Relaxed structures from a DFT study of Ti substituting for Al at the coincidence interface of NiAl(110) with Si-terminated 3C-SiC(111)

They can include metastable forms and reference structures, such as a clean host or a free molecule. Learned potentials proposed many of the starting structures, and made any amorphous part.

A periodic cell (Al59C56Ni60Si56Ti), relaxed in r2SCAN with the first 48 atoms held:
232
Lattice="0 8.0993 0 -14.3177 0 0 -0.8607 0.5559 22.5271" pbc="T T T"
Ni -14.124 4.299 0.047
Ni -2.781 4.528 0.047
Al -9.763 6.338 0.011
Al -7.002 6.496 0.005
Ni -11.021 0.296 0.065
Ni -5.818 0.423 0.099
Ni -11.247 4.211 0.06
Ni -5.642 4.622 0.052
Ni -8.423 0.362 0.175
Si -0.983 2.911 19.941
Si -4.018 3.498 19.939
Si -2.995 0.574 19.981
Si -6.059 1.154 20.046
Si -12.248 2.318 19.992
Si -7.07 4.089 19.998
Si -10.185 4.643 19.998
Si -13.252 5.197 19.985
Si -1.98 5.768 19.963
Si -5.034 6.35 19.972
Si -8.126 6.944 19.963
Si -11.228 7.547 19.997
Si -14.271 8.115 19.969
Si -9.154 1.729 20.083
C -5.705 2.917 20.533
C -12.92 6.954 20.512
C -13.958 1.771 20.632
C -2.678 2.324 20.575
C -11.867 4.051 20.627
C -14.94 4.632 20.563
C -3.672 5.217 20.558
C -6.752 5.821 20.614
C -9.829 6.373 20.64
C -1.64 7.537 20.566
C -7.776 0.564 20.729
C -10.888 1.192 20.685
C -8.787 3.513 20.653
C -4.682 8.102 20.661
Ni -14.864 0.825 22.399
Ni -3.714 1.017 22.411
Al -13.605 2.851 22.443
Al -10.721 2.905 22.385
Al -2.242 3.004 22.447
Ni -9.293 4.966 22.406
Al -13.447 6.874 22.447
Al -7.948 3.015 22.503
Al -5.167 3.062 22.468
Al -2.092 6.977 22.46
Al -5.022 7.127 22.519
Al -1.277 0.374 1.842
Al -12.692 0.329 1.909
Al -4.18 0.422 1.94
Ni -14.18 2.368 1.934
Ni -2.776 2.426 1.889
Ni -5.647 2.45 1.937
Ni -14.103 6.42 1.862
Ni -11.24 6.394 1.931
Ni -2.696 6.467 1.934
Ni -11.271 2.327 1.975
Ni -8.468 2.383 1.974
Al -12.701 4.375 1.978
Al -9.837 4.386 1.987
Al -7.045 4.442 1.994
Al -1.281 4.423 1.959
Al -4.181 4.461 1.99
Ni -8.42 6.457 2.032
Ni -5.599 6.503 2.028
Al -9.845 0.347 2.091
Al -7.036 0.4 2.107
Ni -14.166 0.389 3.89
Ni -2.704 0.359 3.892
Al -1.248 6.458 3.949
Ni -11.317 0.39 4.015
Ni -5.565 0.358 4.02
Al -12.743 2.389 3.986
Al -9.858 2.4 4.038
Al -7.008 2.412 4.043
Al -4.158 2.404 3.987
Al -1.307 2.393 3.961
Ni -14.155 4.413 3.971
Ni -11.296 4.398 3.993
Ni -8.442 4.429 4.013
Ni -5.589 4.45 3.997
Ni -2.714 4.442 3.975
Al -12.723 6.445 3.975
Al -9.885 6.435 4.045
Al -4.127 6.46 3.992
Ni -8.441 0.368 4.104
Al -7.018 6.446 4.059
Al -1.274 0.375 5.942
Al -12.766 0.386 5.994
Al -4.107 0.379 5.986
Ni -14.208 2.42 6.035
Ni -11.308 2.404 6.031
Al -12.732 4.434 6.011
Al -4.15 4.409 6
Al -1.275 4.434 5.971
Ni -14.152 6.445 6.013
Ni -5.559 6.442 6.038
Ni -2.692 6.436 5.999
Al -9.89 0.381 6.054
Al -6.976 0.377 6.06
Ni -8.429 2.377 6.088
Ni -5.562 2.382 6.075
Ni -2.714 2.418 6.05
Al -9.872 4.43 6.051
Al -7.009 4.409 6.057
Ni -11.324 6.469 6.072
Ni -8.448 6.467 6.082
Ni -5.509 0.316 8.037
Ni -2.67 0.296 7.97
Ni -14.19 0.421 8
Ni -11.327 0.431 8.027
Ni -8.418 0.378 8.039
Al -12.772 2.43 8.028
Ni -14.196 4.423 8.001
Ni -2.694 4.449 7.971
Al -4.101 6.422 8.023
Al -9.885 2.421 8.088
Al -6.969 2.387 8.138
Al -4.138 2.365 8.126
Ti -1.344 2.4 8.129
Ni -11.329 4.442 8.073
Ni -8.442 4.423 8.107
Ni -5.548 4.415 8.072
Al -6.985 6.435 8.069
Al -12.752 6.481 8.099
Al -9.892 6.468 8.102
Al -1.225 6.451 8.059
Al -4.057 0.332 10.028
Al -1.281 0.341 10.044
Al -12.763 0.423 10.011
Ni -11.462 2.428 10.047
Al -4.082 4.366 10.017
Al -1.292 4.443 10.049
Al -12.765 4.48 10.018
Ni -5.439 6.416 10.025
Al -6.955 0.344 10.054
Al -9.873 0.402 10.054
Ni -8.513 2.332 10.118
Ni -14.258 2.47 10.101
Al -6.996 4.449 10.059
Al -9.893 4.468 10.063
Ni -2.628 6.356 10.074
Ni -8.386 6.544 10.065
Ni -11.311 6.611 10.167
Ni -5.515 2.287 10.27
Ni -14.106 6.52 10.325
Ni -2.677 2.313 10.849
Si -12.196 2.293 12.322
Si -2.071 5.783 12.349
Si -5.13 6.338 12.333
Si -6.087 1.157 12.433
Si -9.138 1.732 12.386
Si -0.941 2.855 12.401
Si -13.296 5.233 12.43
Si -8.169 6.887 12.378
Si -11.203 7.437 12.415
Si -14.266 7.991 12.42
Si -3.028 0.53 12.472
Si -4.104 3.434 12.474
Si -7.155 4.019 12.495
Si -10.205 4.622 12.495
C -7.794 0.549 13.044
C -10.851 1.121 13.019
C -13.911 1.681 13.002
C -2.683 2.297 13.04
C -0.68 4.614 13.024
C -3.751 5.193 13.035
C -4.739 8.071 13.046
C -5.78 2.874 13.121
C -8.844 3.448 13.118
C -11.924 4.035 13.053
C -6.795 5.772 13.083
C -9.841 6.346 13.126
C -12.895 6.921 13.128
C -1.667 7.488 13.071
Si -7.799 0.56 14.95
Si -10.861 1.138 14.933
Si -13.927 1.71 14.923
Si -0.658 4.613 14.93
Si -3.73 5.194 14.935
Si -4.737 8.077 14.946
Si -2.689 2.301 14.954
Si -5.769 2.875 15.001
Si -8.832 3.451 14.995
Si -11.903 4.033 14.953
Si -6.785 5.775 14.961
Si -9.841 6.352 14.988
Si -12.903 6.923 14.988
Si -1.666 7.496 14.957
C -1.32 1.148 15.547
C -2.353 4.045 15.546
C -12.561 0.574 15.575
C -4.388 1.72 15.573
C -7.465 2.295 15.615
C -10.536 2.876 15.594
C -13.606 3.455 15.551
C -5.418 4.625 15.584
C -8.477 5.199 15.605
C -11.541 5.77 15.601
C -14.614 6.349 15.572
C -3.369 6.931 15.564
C -6.433 7.516 15.581
C -9.497 8.102 15.593
Si -1.324 1.155 17.445
Si -13.598 3.469 17.449
Si -2.344 4.054 17.439
Si -12.569 0.579 17.466
Si -4.388 1.727 17.473
Si -7.454 2.304 17.513
Si -10.525 2.884 17.496
Si -5.407 4.629 17.468
Si -8.472 5.199 17.483
Si -11.543 5.774 17.484
Si -14.61 6.356 17.464
Si -3.36 6.939 17.457
Si -6.425 7.524 17.471
Si -9.498 8.109 17.484
C -3.02 0.582 18.081
C -6.088 1.148 18.127
C -12.234 2.318 18.102
C -0.981 2.897 18.054
C -4.034 3.477 18.052
C -7.106 4.058 18.104
C -10.17 4.627 18.111
C -13.241 5.198 18.078
C -1.992 5.791 18.062
C -5.06 6.377 18.083
C -8.13 6.954 18.093
C -11.192 7.53 18.104
C -14.274 8.116 18.07
C -9.157 1.737 18.162

A periodic cell (Al59C56Ni60Si56Ti), relaxed in r2SCAN with the first 48 atoms held:
232
Lattice="0 8.0993 0 -14.3177 0 0 -0.8607 0.5559 22.5271" pbc="T T T"
Ni -14.124 4.299 0.047
Ni -2.781 4.528 0.047
Al -9.763 6.338 0.011
Al -7.002 6.496 0.005
Ni -11.021 0.296 0.065
Ni -5.818 0.423 0.099
Ni -11.247 4.211 0.06
Ni -5.642 4.622 0.052
Ni -8.423 0.362 0.175
Si -0.983 2.911 19.941
Si -4.018 3.498 19.939
Si -2.995 0.574 19.981
Si -6.059 1.154 20.046
Si -12.248 2.318 19.992
Si -7.07 4.089 19.998
Si -10.185 4.643 19.998
Si -13.252 5.197 19.985
Si -1.98 5.768 19.963
Si -5.034 6.35 19.972
Si -8.126 6.944 19.963
Si -11.228 7.547 19.997
Si -14.271 8.115 19.969
Si -9.154 1.729 20.083
C -5.705 2.917 20.533
C -12.92 6.954 20.512
C -13.958 1.771 20.632
C -2.678 2.324 20.575
C -11.867 4.051 20.627
C -14.94 4.632 20.563
C -3.672 5.217 20.558
C -6.752 5.821 20.614
C -9.829 6.373 20.64
C -1.64 7.537 20.566
C -7.776 0.564 20.729
C -10.888 1.192 20.685
C -8.787 3.513 20.653
C -4.682 8.102 20.661
Ni -14.864 0.825 22.399
Ni -3.714 1.017 22.411
Al -13.605 2.851 22.443
Al -10.721 2.905 22.385
Al -2.242 3.004 22.447
Ni -9.293 4.966 22.406
Al -13.447 6.874 22.447
Al -7.948 3.015 22.503
Al -5.167 3.062 22.468
Al -2.092 6.977 22.46
Al -5.022 7.127 22.519
Al -1.279 0.376 1.84
Al -12.689 0.329 1.906
Al -4.179 0.42 1.944
Ni -14.179 2.369 1.925
Ni -2.779 2.426 1.89
Ni -5.643 2.45 1.945
Ni -14.103 6.421 1.866
Ni -11.237 6.396 1.932
Ni -2.696 6.467 1.934
Ni -11.266 2.328 1.972
Ni -8.465 2.384 1.973
Al -12.699 4.377 1.976
Al -9.833 4.387 1.987
Al -7.043 4.441 1.995
Al -1.282 4.422 1.957
Al -4.18 4.464 1.994
Ni -8.418 6.457 2.033
Ni -5.597 6.504 2.022
Al -9.84 0.348 2.091
Al -7.034 0.402 2.109
Ni -14.161 0.395 3.884
Ni -2.7 0.359 3.895
Al -1.306 2.393 3.947
Al -1.244 6.46 3.942
Ni -11.313 0.389 4.011
Ni -5.564 0.362 4.022
Al -12.731 2.39 3.97
Al -9.856 2.403 4.039
Al -4.155 2.406 4.006
Ni -14.152 4.411 3.966
Ni -11.292 4.406 3.99
Ni -8.439 4.429 4.015
Ni -2.707 4.444 3.978
Ni -5.589 4.454 3.998
Al -12.721 6.447 3.975
Al -9.88 6.438 4.045
Al -4.128 6.462 3.999
Ni -8.437 0.374 4.109
Al -6.999 2.414 4.055
Al -7.014 6.449 4.059
Al -1.267 0.384 5.938
Al -12.764 0.382 5.989
Al -4.102 0.372 5.99
Ni -14.17 2.417 5.972
Ni -11.316 2.405 6.028
Al -12.727 4.438 6.007
Al -4.148 4.422 6.003
Al -1.262 4.424 5.965
Ni -14.156 6.44 6.018
Ni -5.571 6.447 6.036
Ni -2.66 6.436 5.997
Al -9.894 0.384 6.055
Al -6.971 0.387 6.068
Ni -8.436 2.381 6.093
Ni -5.532 2.385 6.143
Ni -2.707 2.426 6.054
Al -9.875 4.432 6.053
Al -7.006 4.409 6.062
Ni -11.326 6.472 6.07
Ni -8.451 6.474 6.084
Ni -2.664 0.298 7.971
Ni -14.184 0.428 8.001
Ni -11.345 0.433 8.027
Ni -8.432 0.38 8.042
Al -12.784 2.431 8.017
Al -1.286 2.399 8.045
Ni -14.186 4.425 8.001
Ni -2.677 4.453 7.96
Al -4.085 6.424 8.013
Ni -5.498 0.319 8.053
Al -9.895 2.422 8.088
Ni -11.345 4.442 8.079
Ni -8.464 4.43 8.107
Ni -5.538 4.42 8.08
Al -6.996 6.44 8.067
Al -12.758 6.485 8.101
Al -9.905 6.472 8.105
Al -1.207 6.455 8.062
Al -6.984 2.395 8.156
Ti -4.078 2.375 8.186
Al -12.774 0.426 10.017
Al -1.297 0.401 10.015
Ni -11.477 2.429 10.043
Al -4.092 4.439 10.047
Al -1.321 4.378 10.01
Al -12.787 4.484 10.026
Ni -5.462 6.426 10.021
Al -4.06 0.286 10.057
Al -9.889 0.402 10.056
Al -6.961 0.365 10.064
Ni -8.544 2.332 10.123
Ni -14.264 2.471 10.072
Al -9.907 4.474 10.065
Al -7.011 4.452 10.058
Ni -2.582 6.355 10.063
Ni -8.393 6.555 10.063
Ni -11.327 6.612 10.171
Ni -5.484 2.317 10.268
Ni -14.137 6.54 10.312
Ni -2.791 2.322 10.873
Si -12.202 2.29 12.321
Si -2.063 5.782 12.337
Si -5.142 6.335 12.331
Si -6.103 1.144 12.438
Si -9.145 1.73 12.39
Si -0.933 2.86 12.365
Si -13.298 5.234 12.432
Si -8.178 6.886 12.378
Si -11.209 7.438 12.418
Si -14.27 7.994 12.418
Si -3.029 0.529 12.486
Si -4.108 3.424 12.508
Si -7.159 4.02 12.491
Si -10.21 4.62 12.497
C -10.857 1.12 13.022
C -13.914 1.681 13.001
C -2.677 2.296 13.039
C -0.681 4.615 13.022
C -3.753 5.191 13.025
C -4.743 8.067 13.047
C -7.805 0.545 13.054
C -5.788 2.867 13.12
C -8.847 3.447 13.119
C -11.928 4.032 13.053
C -6.801 5.771 13.084
C -9.848 6.344 13.128
C -12.901 6.921 13.129
C -1.669 7.487 13.07
Si -10.866 1.137 14.935
Si -13.93 1.709 14.92
Si -0.659 4.612 14.925
Si -3.731 5.193 14.934
Si -4.741 8.074 14.948
Si -7.806 0.557 14.954
Si -2.687 2.3 14.954
Si -5.774 2.872 15.003
Si -8.835 3.451 14.996
Si -11.907 4.031 14.952
Si -6.789 5.774 14.961
Si -9.845 6.351 14.989
Si -12.907 6.922 14.989
Si -1.666 7.494 14.956
C -1.322 1.147 15.547
C -2.355 4.045 15.543
C -12.565 0.574 15.576
C -4.39 1.719 15.571
C -7.469 2.294 15.617
C -10.538 2.876 15.595
C -13.609 3.454 15.55
C -5.42 4.623 15.581
C -8.48 5.198 15.605
C -11.545 5.768 15.601
C -14.617 6.348 15.572
C -3.371 6.929 15.562
C -6.436 7.515 15.582
C -9.502 8.1 15.596
Si -1.325 1.154 17.445
Si -13.6 3.468 17.448
Si -2.345 4.053 17.438
Si -12.571 0.579 17.467
Si -4.389 1.726 17.473
Si -7.456 2.303 17.514
Si -10.527 2.884 17.496
Si -5.409 4.628 17.467
Si -8.473 5.198 17.484
Si -11.545 5.774 17.484
Si -14.611 6.356 17.463
Si -3.362 6.938 17.457
Si -6.427 7.523 17.472
Si -9.501 8.108 17.486
C -3.022 0.581 18.08
C -6.089 1.148 18.127
C -12.236 2.317 18.103
C -0.983 2.897 18.053
C -4.035 3.477 18.051
C -7.107 4.057 18.103
C -10.171 4.627 18.111
C -13.243 5.198 18.078
C -1.994 5.791 18.062
C -5.061 6.376 18.083
C -8.131 6.954 18.093
C -11.194 7.529 18.104
C -14.276 8.116 18.07
C -9.159 1.736 18.163

A slab (Al59C56Ni60Si56Ti, net moment 1.9 μB), relaxed in r2SCAN with the first 48 atoms held:
232
Lattice="0 8.0993 0 -14.3177 0 0 0 0 33.24" pbc="T T F"
Si -14.271 0.016 14.029
Si -2.995 0.574 14.04
Si -0.983 2.911 14
Si -4.018 3.498 13.998
Si -13.252 5.197 14.044
Si -1.98 5.768 14.022
Si -5.034 6.35 14.031
Si -8.126 6.944 14.022
Si -6.059 1.154 14.105
Si -9.154 1.729 14.142
Si -12.248 2.318 14.051
Si -7.07 4.089 14.058
Si -10.185 4.643 14.057
Si -11.228 7.547 14.056
C -2.678 2.324 14.635
C -5.705 2.917 14.592
C -0.622 4.632 14.622
C -3.672 5.217 14.618
C -12.92 6.954 14.571
C -1.64 7.537 14.625
C -4.682 0.003 14.721
C -10.888 1.192 14.744
C -13.958 1.771 14.692
C -8.787 3.513 14.713
C -11.867 4.051 14.686
C -6.752 5.821 14.674
C -9.829 6.373 14.699
C -7.776 0.564 14.789
Al -10.721 2.905 16.445
Ni -0.546 0.825 16.458
Ni -3.714 1.017 16.47
Al -13.605 2.851 16.503
Al -2.242 3.004 16.506
Al -5.167 3.062 16.527
Ni -9.293 4.966 16.465
Al -13.447 6.874 16.506
Al -2.092 6.977 16.52
Al -7.948 3.015 16.563
Ni -12.108 4.766 16.646
Ni -0.666 4.854 16.634
Ni -3.642 5.084 16.633
Ni -6.503 5.178 16.638
Al -10.624 6.894 16.598
Al -7.863 7.052 16.592
Al -5.022 7.127 16.579
Ni -11.882 0.852 16.651
Ni -6.678 0.978 16.685
Ni -9.283 0.918 16.761
Si -3.042 0.544 6.502
Si -6.114 1.131 6.514
Si -9.178 1.706 6.527
Si -12.237 2.282 6.518
Si -0.994 2.859 6.505
Si -4.072 3.437 6.508
Si -7.138 4.016 6.524
Si -10.189 4.599 6.529
Si -13.256 5.172 6.512
Si -2.015 5.748 6.5
Si -5.09 6.333 6.505
Si -8.151 6.918 6.52
Si -11.214 7.49 6.519
Si -14.284 8.065 6.506
C -7.808 0.56 7.126
C -10.874 1.133 7.127
C -13.941 1.711 7.104
C -2.697 2.289 7.098
C -5.767 2.871 7.121
C -8.83 3.446 7.137
C -11.888 4.025 7.121
C -0.642 4.603 7.099
C -3.718 5.184 7.096
C -6.787 5.763 7.113
C -9.846 6.345 7.125
C -12.914 6.918 7.111
C -1.67 7.493 7.096
C -4.743 8.077 7.102
Si -7.803 0.567 9.029
Si -10.869 1.142 9.028
Si -13.94 1.717 9.008
Si -2.695 2.296 9.002
Si -5.763 2.876 9.024
Si -8.825 3.453 9.039
Si -11.887 4.032 9.025
Si -0.64 4.612 9.001
Si -3.713 5.192 9
Si -6.781 5.771 9.016
Si -9.844 6.352 9.027
Si -12.912 6.925 9.014
Si -1.666 7.501 9.001
Si -4.737 8.083 9.007
C -12.57 0.569 9.635
C -1.327 1.146 9.613
C -4.396 1.723 9.628
C -13.591 3.458 9.622
C -2.342 4.042 9.605
C -5.413 4.623 9.626
C -8.478 5.201 9.643
C -11.542 5.779 9.639
C -0.294 6.355 9.62
C -3.368 6.934 9.616
C -6.436 7.513 9.633
C -7.46 2.304 9.662
C -10.523 2.88 9.66
C -9.501 8.096 9.651
Si -9.499 0.006 11.547
Si -12.574 0.575 11.53
Si -1.327 1.154 11.507
Si -4.392 1.73 11.529
Si -13.593 3.471 11.516
Si -2.34 4.053 11.497
Si -5.405 4.628 11.521
Si -8.472 5.2 11.537
Si -11.544 5.78 11.537
Si -0.29 6.361 11.52
Si -3.358 6.942 11.515
Si -6.424 7.523 11.53
Si -7.451 2.308 11.568
Si -10.519 2.886 11.562
C -14.276 0.018 12.13
C -3.024 0.584 12.138
C -0.978 2.897 12.112
C -4.033 3.478 12.106
C -13.238 5.202 12.133
C -1.99 5.793 12.117
C -5.059 6.376 12.136
C -8.129 6.952 12.148
C -6.089 1.149 12.181
C -9.153 1.736 12.216
C -12.23 2.316 12.159
C -7.105 4.06 12.155
C -10.169 4.632 12.163
C -11.192 7.53 12.161
Al -2.14 0.929 18.432
Al -13.554 0.883 18.499
Al -5.041 0.974 18.534
Ni -9.331 2.942 18.55
Ni -0.726 2.918 18.514
Ni -6.506 3.007 18.518
Ni -3.636 2.978 18.473
Al -2.144 4.977 18.546
Ni -12.104 6.945 18.514
Ni -3.558 7.027 18.528
Ni -0.651 6.976 18.451
Ni -12.136 2.88 18.555
Al -13.569 4.927 18.566
Al -10.701 4.94 18.572
Al -7.904 4.996 18.583
Al -5.036 5.019 18.579
Ni -9.276 7.009 18.623
Ni -6.457 7.058 18.622
Al -10.706 0.901 18.678
Al -7.895 0.954 18.7
Ni -3.561 0.922 20.499
Ni -0.715 0.939 20.485
Al -2.153 2.944 20.54
Al -2.12 7.01 20.542
Ni -12.183 0.941 20.607
Ni -6.42 0.914 20.623
Al -13.606 2.943 20.565
Al -10.735 2.953 20.616
Al -7.874 2.962 20.617
Al -5.013 2.954 20.567
Ni -12.169 4.966 20.578
Ni -9.308 4.98 20.589
Ni -6.435 4.987 20.588
Ni -3.565 4.974 20.58
Ni -0.712 4.971 20.57
Al -13.595 7 20.555
Al -10.746 6.991 20.622
Al -4.983 7.01 20.596
Ni -9.309 0.922 20.697
Al -7.868 7 20.663
Al -13.628 0.927 22.586
Al -10.762 0.929 22.649
Al -4.973 0.926 22.602
Al -2.136 0.927 22.555
Ni -9.31 2.944 22.642
Ni -6.413 2.946 22.619
Ni -12.192 2.955 22.636
Ni -3.556 2.96 22.604
Ni -0.719 2.959 22.607
Al -13.605 4.983 22.597
Al -10.743 4.983 22.621
Al -7.869 4.975 22.628
Al -4.996 4.976 22.611
Al -2.135 4.979 22.593
Ni -12.198 7.014 22.624
Ni -3.548 6.995 22.617
Ni -0.717 6.998 22.599
Al -7.85 0.931 22.656
Ni -9.319 7.017 22.681
Ni -6.407 6.999 22.673
Ni -12.212 0.937 24.633
Ni -6.394 0.93 24.647
Ni -3.539 0.935 24.605
Ni -0.723 0.932 24.599
Al -13.62 2.953 24.642
Al -4.974 2.957 24.635
Al -2.134 2.954 24.631
Ni -12.198 4.967 24.622
Ni -9.323 4.976 24.635
Ni -6.407 4.983 24.637
Ni -3.545 4.976 24.623
Ni -0.716 4.971 24.618
Al -13.613 7.001 24.639
Al -2.132 7.003 24.635
Ni -9.324 0.93 24.655
Al -10.763 2.955 24.653
Al -7.86 2.956 24.653
Al -10.773 7.001 24.669
Ti -7.865 7.004 24.736
Al -4.963 7.005 24.664
Ni -12.201 2.949 26.566
Ni -9.326 2.951 26.552
Ni -6.398 2.955 26.55
Ni -3.548 2.957 26.557
Ni -0.721 2.954 26.564
Ni -12.2 7.003 26.573
Ni -9.328 7.007 26.61
Ni -6.403 7.006 26.612
Ni -3.541 7.003 26.573
Ni -0.715 7.001 26.556
Al -2.131 0.927 26.749
Al -10.757 4.977 26.75
Al -2.131 4.981 26.75
Al -13.623 0.925 26.754
Al -10.763 0.93 26.755
Al -4.971 0.931 26.753
Al -7.861 0.969 26.755
Al -7.868 4.941 26.752
Al -13.612 4.98 26.75
Al -4.981 4.978 26.752

A slab (Al59C56Ni60Si56Ti, net moment 1.9 μB), relaxed in r2SCAN with the first 48 atoms held:
232
Lattice="0 8.0993 0 -14.3177 0 0 0 0 33.24" pbc="T T F"
Si -14.271 0.016 14.029
Si -2.995 0.574 14.04
Si -0.983 2.911 14
Si -4.018 3.498 13.998
Si -13.252 5.197 14.044
Si -1.98 5.768 14.022
Si -5.034 6.35 14.031
Si -8.126 6.944 14.022
Si -6.059 1.154 14.105
Si -9.154 1.729 14.142
Si -12.248 2.318 14.051
Si -7.07 4.089 14.058
Si -10.185 4.643 14.057
Si -11.228 7.547 14.056
C -2.678 2.324 14.635
C -5.705 2.917 14.592
C -0.622 4.632 14.622
C -3.672 5.217 14.618
C -12.92 6.954 14.571
C -1.64 7.537 14.625
C -4.682 0.003 14.721
C -10.888 1.192 14.744
C -13.958 1.771 14.692
C -8.787 3.513 14.713
C -11.867 4.051 14.686
C -6.752 5.821 14.674
C -9.829 6.373 14.699
C -7.776 0.564 14.789
Al -10.721 2.905 16.445
Ni -0.546 0.825 16.458
Ni -3.714 1.017 16.47
Al -13.605 2.851 16.503
Al -2.242 3.004 16.506
Al -5.167 3.062 16.527
Ni -9.293 4.966 16.465
Al -13.447 6.874 16.506
Al -2.092 6.977 16.52
Al -7.948 3.015 16.563
Ni -12.108 4.766 16.646
Ni -0.666 4.854 16.634
Ni -3.642 5.084 16.633
Ni -6.503 5.178 16.638
Al -10.624 6.894 16.598
Al -7.863 7.052 16.592
Al -5.022 7.127 16.579
Ni -11.882 0.852 16.651
Ni -6.678 0.978 16.685
Ni -9.283 0.918 16.761
Si -3.041 0.544 6.502
Si -6.114 1.131 6.514
Si -9.177 1.706 6.527
Si -12.236 2.282 6.518
Si -0.994 2.859 6.505
Si -4.072 3.437 6.508
Si -7.138 4.016 6.524
Si -10.189 4.599 6.529
Si -13.256 5.172 6.512
Si -2.015 5.748 6.5
Si -5.09 6.333 6.505
Si -8.151 6.919 6.52
Si -11.214 7.49 6.52
Si -14.284 8.065 6.506
C -7.808 0.56 7.126
C -10.873 1.133 7.127
C -13.941 1.711 7.104
C -2.697 2.289 7.098
C -5.767 2.871 7.121
C -8.83 3.446 7.137
C -11.888 4.026 7.122
C -0.642 4.604 7.099
C -3.718 5.184 7.096
C -6.787 5.763 7.113
C -9.846 6.345 7.125
C -12.914 6.919 7.111
C -1.669 7.493 7.096
C -4.743 8.077 7.102
Si -7.803 0.567 9.029
Si -10.869 1.142 9.028
Si -13.94 1.717 9.008
Si -2.695 2.296 9.002
Si -5.763 2.876 9.024
Si -8.824 3.453 9.039
Si -11.887 4.032 9.026
Si -0.64 4.612 9.001
Si -3.713 5.192 9
Si -6.781 5.771 9.016
Si -9.844 6.352 9.028
Si -12.912 6.925 9.014
Si -1.666 7.501 9.001
Si -4.737 8.083 9.007
C -12.57 0.569 9.635
C -1.327 1.146 9.613
C -4.396 1.723 9.628
C -13.591 3.458 9.622
C -2.342 4.042 9.605
C -5.413 4.624 9.626
C -8.478 5.201 9.643
C -11.542 5.779 9.639
C -0.294 6.355 9.62
C -3.368 6.934 9.616
C -6.435 7.514 9.634
C -7.459 2.304 9.662
C -10.522 2.88 9.66
C -9.5 8.096 9.651
Si -9.499 0.006 11.547
Si -12.574 0.575 11.53
Si -1.327 1.154 11.507
Si -4.392 1.73 11.529
Si -13.593 3.47 11.516
Si -2.339 4.053 11.497
Si -5.405 4.628 11.521
Si -8.472 5.2 11.537
Si -11.544 5.78 11.538
Si -0.29 6.361 11.52
Si -3.358 6.942 11.515
Si -6.424 7.523 11.53
Si -7.451 2.308 11.568
Si -10.519 2.886 11.562
C -14.276 0.018 12.13
C -3.024 0.584 12.138
C -0.978 2.897 12.112
C -4.033 3.479 12.106
C -13.238 5.202 12.133
C -1.99 5.793 12.116
C -5.059 6.376 12.136
C -8.129 6.953 12.148
C -6.089 1.149 12.181
C -9.153 1.736 12.216
C -12.23 2.316 12.159
C -7.105 4.06 12.155
C -10.169 4.632 12.163
C -11.192 7.531 12.16
Al -2.141 0.928 18.433
Ni -0.651 6.975 18.449
Al -13.555 0.882 18.5
Al -5.043 0.972 18.537
Ni -0.726 2.916 18.513
Ni -6.505 3.008 18.52
Ni -3.638 2.976 18.472
Al -2.143 4.975 18.547
Ni -12.104 6.945 18.515
Ni -3.559 7.025 18.529
Ni -12.136 2.878 18.555
Ni -9.331 2.941 18.553
Al -13.57 4.925 18.568
Al -10.703 4.937 18.571
Al -7.904 4.996 18.577
Al -5.035 5.017 18.578
Ni -9.277 7.006 18.616
Ni -6.455 7.056 18.617
Al -10.704 0.9 18.681
Al -7.894 0.951 18.701
Ni -3.561 0.916 20.498
Ni -0.716 0.933 20.489
Al -2.154 2.94 20.543
Al -2.123 7.004 20.545
Ni -12.183 0.934 20.606
Ni -6.426 0.907 20.637
Al -13.606 2.938 20.569
Al -10.736 2.946 20.616
Al -5.013 2.947 20.568
Al -7.873 2.959 20.614
Ni -12.168 4.964 20.579
Ni -9.306 4.976 20.58
Ni -6.439 4.983 20.578
Ni -3.567 4.97 20.58
Ni -0.712 4.969 20.571
Al -13.594 6.996 20.556
Al -10.742 6.99 20.622
Al -7.869 6.994 20.649
Al -4.987 7.007 20.596
Ni -9.302 0.919 20.71
Al -13.625 0.922 22.587
Al -4.98 0.922 22.605
Al -2.14 0.921 22.557
Ni -12.187 2.948 22.638
Ni -9.303 2.937 22.645
Ni -6.421 2.941 22.624
Ni -3.562 2.952 22.605
Ni -0.719 2.954 22.613
Al -13.603 4.975 22.599
Al -10.741 4.973 22.608
Al -7.869 4.968 22.62
Al -4.999 4.966 22.597
Al -2.139 4.97 22.595
Ni -12.189 7.007 22.629
Ni -3.558 6.987 22.624
Ni -0.718 6.988 22.599
Al -10.755 0.923 22.651
Al -7.849 0.921 22.671
Ni -9.307 7.005 22.662
Ni -6.417 6.99 22.653
Ni -12.196 0.921 24.632
Ni -3.554 0.921 24.606
Ni -0.724 0.922 24.596
Al -13.615 2.943 24.641
Al -10.745 2.935 24.646
Al -4.991 2.935 24.628
Al -2.141 2.944 24.629
Ni -12.176 4.963 24.628
Ni -9.329 4.97 24.606
Ni -6.401 4.975 24.607
Ni -3.568 4.974 24.629
Ni -0.716 4.964 24.618
Al -13.615 6.993 24.635
Al -10.753 7.003 24.646
Al -4.985 7.007 24.643
Al -2.132 6.995 24.632
Ni -9.272 0.917 24.705
Ni -6.448 0.917 24.703
Al -7.861 2.964 24.659
Al -7.864 6.974 24.67
Ni -3.558 2.955 26.547
Ni -12.19 2.947 26.556
Ni -9.325 2.944 26.555
Ni -6.399 2.948 26.552
Ni -0.721 2.945 26.556
Ni -12.193 6.985 26.554
Ni -9.333 6.993 26.558
Ni -6.4 6.995 26.562
Ni -3.548 6.987 26.556
Ni -0.714 6.991 26.555
Al -13.62 0.919 26.738
Al -2.133 0.92 26.733
Al -13.61 4.967 26.747
Al -7.868 4.969 26.737
Al -2.133 4.969 26.747
Al -10.765 0.918 26.761
Ti -7.863 0.921 26.81
Al -4.967 0.922 26.762
Al -10.747 4.967 26.75
Al -4.992 4.97 26.752
